We ran r2SCAN+rVV10 on Bi2Ir in Pnnm, #58 and found that its volume per atom is 25 Å³ per atom.
When Zn3SeS2 in Cc, #9 (temperature: 300) is calculated with Boltzmann equation in PBEsol, the average phonon thermal conductivity at room temperature from Boltzmann transport with the PBEsol functional is 17.48 W/m·K, the lattice thermal conductivity along the least conductive direction at room temperature (BTE, PBEsol) is 15.93 W/m·K, the lattice thermal conductivity anisotropy κ_max/κ_min at room temperature (PBEsol, BTE) is 1.18 and the PBEsol-BTE average phonon linewidth normalized by frequency at room temperature is 1.36 %.
We ran r2SCAN+rVV10 with the gap of HSE06, with independent particles on CuRb2Sb in Cmcm, #63 and found that its Im(ñ) of the film at 193 nm is 1.40, its thin-film refractive index (n) at λ = 193 nm is 0.96 and its thickness giving an optical density (OD) of 3 at a wavelength of 193 nm is 81 nm.
When the (0001) surface of GeSbTe3 in R-3, #148 is calculated with r2SCAN+rVV10, the ionization potential (IP) is 4.9 eV.
Experiment gives HfW2O8 (α, P213) a bulk modulus of 69 GPa (298 K). When hafnium tungstate (HfW2O8) in C2/c, #15 is calculated with r2SCAN meta-GGA, the bulk modulus B is 106 GPa.
When the (112) surface of cobalt distannide (CoSn2) in I4/mcm, #140 is calculated with r2SCAN meta-GGA, the surface formation energy is 0.7 J m⁻².
We ran r2SCAN meta-GGA on OsSc2Li in Fm-3m, #225 and found that its net magnetization is 0.0 μB/atom.
When tetragonal ScKRb2F6 is calculated with HSE06 hybrid DFT, the calculated bandgap energy is 8.8 eV.
We ran r2SCAN with the coupling to phonons on V2Zr2C3 in C2/m, #12 and found that its r2SCAN Sommerfeld coefficient is 10.20 mJ/(mol K²).
When scandium zirconate (Sc4Zr3O12) in P-1, #2 is calculated with r2SCAN meta-GGA, the volume per atom is 12 Å³ per atom.
We ran Boltzmann equation in r2SCAN on ordered Mg0.25Cd0.75S in Pmn2_1, #31 (temperature: 300) and found that its direction-averaged lattice contribution to the thermal conductivity at room temperature from Boltzmann transport theory at the r2SCAN level is 6.96 W/m·K, its r2SCAN phonon thermal conductivity κph in the direction of poorest heat conduction at room temperature is 6.68 W/m·K, its κph anisotropy ratio (max/min, 300 K, r2SCAN-BTE) is 1.10, its mean relative phonon linewidth at room temperature (BTE, r2SCAN) is 1.40 % and its Wigner coherence term as a fraction of the total lattice thermal conductivity at room temperature (r2SCAN, Boltzmann transport) is 2.00 %.
When ordered Mg0.5Zn0.5O in P3m1, #156 is calculated with B3LYP, the εs is 7.